orthorhombic Hf₀.₅Zr₀.₅O₂(100)/amorphous SiO₂ stack, Hf atom (bonded to 6 O at 2.01 to 2.72 Å and 1 F at 2.11 Å; bonded to the added F; 0.8 Å into the orthorhombic Hf0.5Zr0.5O2 from the interface) at an O vacancy with added F (charge -1; 0.7 Å into the orthorhombic Hf0.5Zr0.5O2 from the interface) in a stack
functional: r²SCAN ΔSCF on HSE06 geometries
remark: atoms' shifts narrowly missed their lab check; one small model of the interface; the alloy is an ordered stand-in; the frozen core made Hf's shifts 21% too large in test molecules
core-level Hf 4f binding-energy shift (relative to the same atom without the defect): -0.42 eV

a-HfO₂ on monolayer MoS₂, Hf atom (bonded to 5 O at 1.97 to 2.25 Å and 1 F at 2.07 Å; bonded to the added F; 2.2 Å into the amorphous HfO2 from the interface) at an O vacancy with added F (charge +1; 1.0 Å into the amorphous HfO2 from the interface) in a stack
functional: HSE06 ΔSCF on HSE06+D3(BJ) geometries
remark: atoms' shifts narrowly missed their lab check; one small model of the interface; the frozen core made Hf's shifts 21% too large in test molecules
core-level Hf 4f binding-energy shift (relative to the same atom without the defect): 0.84 eV

monoclinic-phase (001) HfO₂ on top of a-SiO₂, Hf atom (bonded to 6 O at 2.02 to 2.64 Å and 1 Si at 2.69 Å; 1.9 Å from the defect's centre; 1.1 Å into the monoclinic HfO2 from the interface) at an O vacancy (charge -1; spin moment 1 μB; 0.6 Å into the amorphous SiO2 from the interface) in a stack
functional: r²SCAN ΔSCF on HSE06 geometries
remark: atoms' shifts narrowly missed their lab check; one small model of the interface; the mean of any spin-split line; the frozen core made Hf's shifts 21% too large in test molecules
core-level Hf 4f binding-energy shift (relative to the same atom without the defect): -1.95 eV

a-HfO₂ on monolayer WSe₂, Hf atom (bonded to 6 O at 1.97 to 2.29 Å; 3.3 Å from the defect's centre; 3.2 Å into the amorphous HfO2 from the interface) at an O vacancy with added F (charge +1; 0.5 Å into the amorphous HfO2 from the interface) in a stack
functional: PBEsol ΔSCF on HSE06+D3(BJ) geometries
remark: atoms' shifts narrowly missed their lab check; one small model of the interface; includes a wider rearrangement of the stack; atoms move off their sites; the frozen core made Hf's shifts 21% too large in test molecules
core-level Hf 4f binding-energy shift (relative to the mean line inside the amorphous HfO2 without the defect): -0.19 eV
initial-state part of the Hf 4f shift (relative to the mean line inside the amorphous HfO2 without the defect): -0.25 eV
final-state (screening) part of the Hf 4f shift (relative to the mean line inside the amorphous HfO2 without the defect): 0.06 eV